{"compound": "(0001) face of bare cobalt", "system": "ordered monolayer of the carboxylic acid C12H24O3 (R-COOH → RCOO* + ½ H2, R = 11-hydroxyundecyl), 1-molecule cell, 3.81 molecules/nm²", "method": "optB88-vdW on rev-vdW-DF2 geometries", "remark": "not checked against measurements; uncertain by about 0.2 μB", "change in the ferromagnetic slab's spin moment on coating [μB per molecule]": -0.1}
{"compound": "(111) face of bare nickel", "system": "ordered monolayer of the thiol C6HF5S (R-SH → RS* + ½ H2, R = pentafluorophenyl), 2-molecule cell, 3.21 molecules/nm²", "method": "BEEF-vdW on rev-vdW-DF2 geometries", "remark": "not checked against measurements; uncertain by about 0.2 μB", "change in the ferromagnetic slab's spin moment on coating [μB per molecule]": -0.6}